Computed values

Within r2SCAN+U+rVV10, Mn3O2(TeO3)2 [C2/c] (remark: the magnetic order is undecided) is found to have a largest site-resolved magnetic moment of 4.13 Bohr magnetons, a saturation magnetization of 0.20 T and an energy advantage of parallel spin alignment over the best alternative arrangement of -19 meV per magnetic atom.

Within HSE, rhombohedral AlO6ScV2 [R3, rhombohedral] is found to have a largest site-resolved magnetic moment of 1.54 Bohr magnetons, a saturation magnetization of 0.00 T and an energy advantage of parallel spin alignment over the best alternative arrangement of -9 meV per magnetic atom.

Na2VSi2O7 [C2/c] was studied in r2SCAN+U (remark: the magnetic order is undecided), where its largest site-resolved magnetic moment equals 0.81 Bohr magnetons, its saturation magnetization equals 0.09 T and its energy advantage of parallel spin alignment over the best alternative arrangement equals 0.0 meV per magnetic atom.

Within r²SCAN, Ba2Sr3BiCuTi5O18 [P3] (remark: the magnetic order is undecided) is found to have a largest site-resolved magnetic moment of 1.02 Bohr magnetons, a saturation magnetization of 0.06 T and an energy advantage of parallel spin alignment over the best alternative arrangement of -0.1 meV per magnetic atom.

rhombohedral CrN4Si2 [R3m, rhombohedral] was studied in r²SCAN, where its largest site-resolved magnetic moment equals 1.06 Bohr magnetons, its saturation magnetization equals 0.00 T and its energy advantage of parallel spin alignment over the best alternative arrangement equals -63 meV per magnetic atom.

Within r²SCAN, hexagonal N8Nb5Si2 [P-6m2, hexagonal] (remark: the magnetic order is undecided) is found to have a largest site-resolved magnetic moment of 0.11 Bohr magnetons, a saturation magnetization of 0.05 T and a modulus of the electron spin polarization P(E_F) of 51 %.

orthorhombic Fe3Ir13 [Amm2, orthorhombic] was studied in r²SCAN, where its largest site-resolved magnetic moment equals 3.21 Bohr magnetons, its saturation magnetization equals 0.00 T, its modulus of the electron spin polarization P(E_F) equals 0.00 % and its energy advantage of parallel spin alignment over the best alternative arrangement equals -85 meV per magnetic atom.

Within r2SCAN+rVV10, Tl3CrSe3 [P21/m] is found to have a largest site-resolved magnetic moment of 2.95 Bohr magnetons, a saturation magnetization of 0.00 T and an energy advantage of parallel spin alignment over the best alternative arrangement of -3 meV per magnetic atom.

Within r²SCAN, rhombohedral BaGdO3 [R-3c, rhombohedral] is found to have a largest site-resolved magnetic moment of 6.64 Bohr magnetons, a saturation magnetization of 0.84 T, a modulus of the electron spin polarization P(E_F) of 100 % and an energy advantage of parallel spin alignment over the best alternative arrangement of 64 meV per magnetic atom.

Within r²SCAN, orthorhombic Ni16Si7Ta3V3 [Fmm2, orthorhombic] is found to have a largest site-resolved magnetic moment of 1.69 Bohr magnetons, a saturation magnetization of 0.05 T, a modulus of the electron spin polarization P(E_F) of 3 % and an energy advantage of parallel spin alignment over the best alternative arrangement of -36 meV per magnetic atom.

Within r²SCAN, tetragonal AlSc [P4mm, tetragonal] (remark: the magnetic order is undecided) is found to have a largest site-resolved magnetic moment of 0.62 Bohr magnetons, a saturation magnetization of 0.04 T and a modulus of the electron spin polarization P(E_F) of 4 %.

Within r²SCAN, hexagonal FeN3Ta2 [P6_3/mmc, hexagonal] is found to have a largest site-resolved magnetic moment of 3.60 Bohr magnetons, a saturation magnetization of 0.00 T, a modulus of the electron spin polarization P(E_F) of 0.00 % and an energy advantage of parallel spin alignment over the best alternative arrangement of -41 meV per magnetic atom.

Within r2SCAN+U, Ba2Sr2Ni8V7SiO32 [P1] (remark: the magnetic order is undecided) is found to have a largest site-resolved magnetic moment of 1.69 Bohr magnetons, a saturation magnetization of 0.06 T and an energy advantage of parallel spin alignment over the best alternative arrangement of -7 meV per magnetic atom.

Within r²SCAN, Sc3Ti3BTe2 [P-62m] is found to have a largest site-resolved magnetic moment of 0.67 Bohr magnetons, a saturation magnetization of 0.00 T, a modulus of the electron spin polarization P(E_F) of 0.00 % and an energy advantage of parallel spin alignment over the best alternative arrangement of -18 meV per magnetic atom.

GdAcUO6 [P21/m] was studied in r²SCAN, where its largest site-resolved magnetic moment equals 6.84 Bohr magnetons, its saturation magnetization equals 0.00 T and its energy advantage of parallel spin alignment over the best alternative arrangement equals -1 meV per magnetic atom.

Within r2SCAN+U, double perovskite CoO6Sr2U is found to have a largest site-resolved magnetic moment of 2.61 Bohr magnetons, a saturation magnetization of 0.00 T and an energy advantage of parallel spin alignment over the best alternative arrangement of -1 meV per magnetic atom.